DFT results

Q: What does HSE06 give for polar orthorhombic (Pca21) Hf0.5Zr0.5O2 with Y on 6.25% of the cation sites and P on 6.25% of the cation sites (stress-free, one quasi-random Hf14Zr14Y2P2O64 cell, single domain, axis 1 the long one and 3 along the polarization as counted from fluorite) (remark: not checked against measurements)?
A: The piezoelectric constant e31 is -2.61 C/m², the piezoelectric constant e32 is -2.55 C/m², the piezoelectric constant e15 is -0.31 C/m² and the piezoelectric constant e24 is 0.55 C/m².